| crystal | space group | case | functional | remark | result | expt. |
|---|---|---|---|---|---|---|
| hcp Pd | P63/mmc | started as hcp | LDA (VWN) | - | density of states within about 0.2 eV of the Fermi level 2.405 states/eV per atom; mean Fermi velocity 2.401 10⁵ m/s | - |
| MoP | P63/mmc | +3% biaxial strain in the (10-10) plane | PET-MAD-S 1.6 (machine-learned potential) | - | energy relative to the unstrained cell 36.28 meV/atom; mean in-plane stress, positive in tension 13.15 GPa | - |
| In3Ga2AlN6 | P3m1 | - | PET-OMAD-S (machine-learned potential) | - | shear modulus (Hill average) 68.02 GPa; Young's modulus (Hill average) 177.6 GPa; elastic constant C11 243.7 GPa; elastic constant C12 108.3 GPa; elastic constant C13 91.61 GPa; elastic constant C33 304.9 GPa | - |
| Al4Te2SeS | P3m1 | - | PBE+D3(BJ) | - | formation energy -0.48 eV per atom | - |
| hexagonal Na3Sb | - | - | MS2 | - | computed smallest direct gap 0.882 eV | band gap 1.1 eV (hexagonal, n-type photocathode) |
| Ga2LuAlO6 | R3 | ε = +2% along [0001], all other strain components zero | SevenNet-l3i5 (machine-learned potential) | - | energy relative to the unstrained cell 3.331 meV/atom; uniaxial stress, positive in tension 5.066 GPa | - |
| HgCdSeTe | I-4m2 | - | Stillinger-Weber (force field) | - | shear modulus (Hill average) 19.98 GPa; Young's modulus (Hill average) 52.48 GPa; highest zone-centre vibration of the computed cell 234.2 cm⁻¹; energy relative to the Pmm2 order 0.450 meV/atom; Poisson's ratio (Hill average) 0.313; longitudinal speed of sound in a polycrystal 3.239 km/s | - |
| K2PbClF6 | Fm-3m | - | DFT-PBEsol | without LO-TO splitting | highest zone-center phonon frequency 451 cm⁻¹ | - |
| CdMg4Se5 | I-4m2 | - | DFT-PBEsol | - | volume 26.6 Å³ per atom | - |
| wurtzite MgS | P63mc | initial space group Cmc21 | rVV10 | - | computed band gap 3.32 eV | - |
| In3NP2 | P3m1 | - | DFT-PBE | without LO-TO splitting | highest zone-center phonon frequency 472 cm⁻¹ | - |
| ZnSnO3 | C2/m | uniaxial strain ∥ [001]: -1.5% | PW91 | - | energy relative to the unstrained cell 0.812 meV/atom; uniaxial stress, positive in tension -1.367 GPa | - |
| Tl3VSe4 | I-43m | - | DFT-PBE | - | computed band gap 1.55 eV | - |
| InGaAlN3 | Imm2 | - | DFT-r2SCAN | - | volume 12.4 Å³ per atom | - |
| MnP-type PtSi | - | ε_biax = -1.5% in the (001) plane | DFT-PBEsol | - | computed band gap 0.00 eV | unstrained PtSi (B31, Pnma): band gap 0 eV (a metal, no gap) |
| NaBiTeSe | P3m1 | P3m1 order with 50% unlike pairs | DFT (LDA) | doubtful: it includes the strain energy of another functional's geometry | energy relative to the P3m1 order with 33% unlike pairs 10.93 meV/atom | - |